We ran transition-state theory on rev-vdW-DF2//r2SCAN+rVV10 on the reaction Hf(NMe2)4 → HfC8H24N4(H)* (in which the surface's O-H bond parts, with what it took from the surface in brackets; Hf(NMe2)4 = tetrakis(dimethylamido)hafnium) at a full inhibitor layer of ethanethiol (bound by EtSH + OH* → C2H5S* + H2O; 3.3 per nm²) on amorphous HfO2 surface with an OH density of 6.7 nm⁻² (10 Pa gas pressure, 1.19 nm² cell) (remark: not checked against measurements; an unconfirmed saddle; one patch of a glass that a learned potential made; the product can fall back, so it assumes a further step that takes 1 s; with estimated vibrations) and found that its log10(r_net / s⁻¹) per site at 150 °C, competing reactions neglected is -8.1, its log10(r_net / s⁻¹) per site at 250 °C, competing reactions neglected is -10.5 and its log10(r_net / s⁻¹) per site at 350 °C, competing reactions neglected is -12.2. We ran PBEsol (partly with r2SCAN force constants) + T-matrix and Boltzmann transport on an O substitutional on As in GaAs (charge state 0, 1 unpaired spin, O displaced from the lattice site, defect density 1e20 cm⁻³) (remark: the same calculation in r2SCAN missed its lab check; leaves out scattering by the defect's spin or reorientation; rough, as it relaxed to another structure than r2SCAN's; that move may be an artifact of one k-point) and found that its average defect scattering rate of 0.5 THz phonons from mass contrast alone is 0.0093 ns⁻¹, its average defect scattering rate of 1 THz phonons from mass contrast alone is 0.16 ns⁻¹, its average defect scattering rate of 1.5 THz phonons from mass contrast alone is 1.1 ns⁻¹, its average defect scattering rate of 2 THz phonons from mass contrast alone is 5.6 ns⁻¹, its average defect scattering rate of 3 THz phonons from mass contrast alone is 23 ns⁻¹ and its average defect scattering rate of 4 THz phonons from mass contrast alone is 6.6 ns⁻¹. We ran ωB97M-V/C-PCM//B3LYP-D4 on the reaction of the SnO2 model cluster Sn(OH)3-OSn(OH)3 with HF2⁻ and NH4⁺ in water that breaks the Sn–O bond (via initial addition of the incoming ligand to the metal, 1 M etchant as a preformed complex, 3 added explicit waters) (remark: this method missed its lab check; the metal has fewer neighbors than in many solids, so may react far more easily than its film; the metal may hold too few waters; ωB97M-V's barriers on metals are below measured ones; forms with a further bridge, which can be much lower, were left out) and found that its Gibbs energy of activation at 25 °C taken as the largest increase from the reactants or any preceding minimum is 56.4 kJ mol⁻¹ and its base-10 logarithm of the per-bond Eyring rate in s⁻¹ at 25 °C and a pre-associated etchant concentration of 1 mol L⁻¹ is 2.9. We ran harmonic transition-state theory on RPBE//rev-vdW-DF2 on the reaction SiF3CH3* → CH3* + SiF3* on Ni-terminated δ-Ni2Si(100) (axes b < a < c) and found that its log10 of the reverse rate constant in s⁻¹ at 300 °C, per site at unit coverages is 4.3 and its log₁₀ of the surface reaction probability per collision from the gas phase at 300 °C is -14.7. We ran r2SCAN+rVV10 on the reaction Ru(tmm)(CO)3 → Ru(tmm)(CO)2* + CO* (Ru(tmm)(CO)3 = tricarbonyl(trimethylenemethane)ruthenium) at a full inhibitor layer of 1,2,4-triazole (bound by triazole → C2H3N3*; 3.8 per nm²) on clean Ru(0001) surface (1.57 nm² periodic slab model) (remark: not checked against measurements; the inhibitors move aside, over an unknown barrier) and found that its reaction energy to the adsorbed products, relative to the separated reactants is -1.19 eV. When the reaction GeH4(g) → GeH3* + H* (dissociative adsorption) at the two atoms of one dimer (bare Si and bare Si) on adsorbate-free Si(001)-(2×1) strained biaxially by +3.0% in the surface plane (2.51 nm² simulation cell) is calculated with transition-state theory on RPBE//r2SCAN+rVV10 (remark: r2SCAN+rVV10 missed its lab check on barriers), the lg(r/s⁻¹) per free surface site, gas → TS, 1 Torr, 400 °C is 0.7, the lg(r/s⁻¹) per free surface site, gas → TS, 1 Torr, 600 °C is 1.2, the lg(r/s⁻¹) per free surface site, gas → TS, 1 Torr, 800 °C is 1.6 and the lg(r/s⁻¹) per free surface site, gas → TS, 1 Torr, 1000 °C is 1.9. When tetragonal SnO2 (P42/mnm) with 2.08% of the O atoms replaced by Br (1.1×10²¹ cm⁻³) (periodic array of neutral dopants, at the undoped r2SCAN lattice, site symmetry m, no spin-orbit coupling) is calculated with LAK on r2SCAN geometries (remark: not checked against measurements; another form is close in energy, and other methods may prefer it), the valence-band shift ΔE_v relative to the undoped crystal, aligned at the host cores is -0.030 eV, the spectral weight P_Km(k) of the valence band edge state is 89 %, the VBM weight on Br is 1.9 %, the change in CBM energy due to doping, with the host atom cores as reference is -0.005 eV, the Bloch spectral weight of the CB edge is 98 % and the Br-projected weight of the conduction-band edge is 1.2 %. We ran DD-RSH-CAM on a Nb substitutional on Si in alpha-Si3N4 (6c Wyckoff site, 4 N neighbors, mean distance 1.74 Å) (remark: this method missed its lab check on levels) and found that its ZPL of the conduction-band-to-defect transition (initial charge state +1) is 3.86 eV, its Franck–Condon shift for electron capture at charge +1 is 0.74 eV, its mean energy of the phonons coupled to electron capture by a center of charge +1 is 115 meV, its Huang–Rhys factor (lower bound) for electron capture in the +1 charge state is 6.4, its classical barrier height E_b for radiationless electron capture at defect charge +1 is 3.30 eV and its PL peak position for radiative electron capture by the +1 charge state is 3.12 eV. When a Zn atom (bonded to 4 O; 3.11 Å from the defect) at an O vacancy holding one H (charge +1; as H on metal; the missing O was bonded to 4 Zn; nearest metals Zn at 1.8 Å, Zn at 1.8 Å, Zn at 2.4 Å, Zn at 2.9 Å and Zn at 3.1 Å) in amorphous In-Zn oxide (In:Zn = 1:5) is calculated with LAK on r2SCAN geometries (remark: such values missed their lab check; a learned potential made the glass), the ⁶⁷Zn quadrupolar coupling constant C_Q is 12.4 MHz. When anatase-phase TiO2(101) slab, bare at the start, after O → 2 F replacement at 2.6 O sites per nm² (in-plane supercell area: 1.16 nm2) is calculated with r2SCAN+rVV10, the shift of the vacuum level from the unmodified surface, relative to the potential deep in the slab is 1.04 eV. When the gas-phase dissociative ionization e⁻ + AlH2(OEt) → AlH(OEt) + H⁺ + 2 e⁻ is calculated with r2SCAN-D4//ωB97X-D3(BJ) (remark: not checked against measurements), the thermodynamic threshold energy at 0 K is 17.01 eV. We ran r2SCAN+rVV10//rev-vdW-DF2 on SiClCH3* → CH3* + SiCl* on Ir(111) (remark: the same calculation in rev-vdW-DF2 missed its lab check) and found that its activation energy from the adsorbed reactant is 0.60 eV. When the MoOCl + NH2 dissociation channel of the isolated MoOCl(NH2) molecule is calculated with B2GP-PLYP-D3(BJ)//ωB97X-D3(BJ) (remark: not checked against measurements; a ground state's spin is unsure), the bond dissociation energy at 0 K is 3.74 eV. We ran r²SCAN on an O atom (bonded to 1 In and 3 Zn; 2.71 Å from the defect) at an O vacancy holding one H (charge +1; as H on metal; the missing O was bonded to 1 Ga and 3 Zn; nearest metals Zn at 1.7 Å, Zn at 1.9 Å, Zn at 2.2 Å, Ga at 2.9 Å and Zn at 2.9 Å) in amorphous 1:3:6 indium-gallium-zinc oxide (remark: not checked against measurements; a learned potential made the glass; without the cell's charged background, about 0.2 eV higher per unit of positive charge; with the core hole its sign may differ) and found that its initial-state oxygen 1s core-electron binding energy minus its mean value in the film without defects is -0.06 eV and its initial-state contribution to the O 1s binding energy shift, referenced to the same atom with no defect present is 0.20 eV. We ran r²SCAN on a Ga atom (bonded to 4 O; 2.81 Å from the defect) at interstitial H (charge +1; as a hydroxyl; nearest metals Zn at 2.3 Å, Zn at 2.6 Å, Zn at 2.6 Å, Zn at 2.7 Å and Ga at 2.8 Å) in am-InGaZnO4 (remark: not checked against measurements; a learned potential made the glass; without the cell's charged background, about 0.2 eV higher per unit of positive charge; with the core hole its sign may differ) and found that its initial-state gallium 1s core-electron binding energy minus its mean value in the film without defects is -0.07 eV and its initial-state contribution to the Ga 1s binding energy shift, referenced to the same atom with no defect present is 0.07 eV. When the gas-phase dissociative electron attachment e⁻ + OPh → Ph + O⁻ (parent molecule: phenoxyl radical) is calculated with ωB97M-V//ωB97X-D3(BJ) (remark: not checked against measurements), the thermodynamic threshold energy at 0 K is 4.03 eV.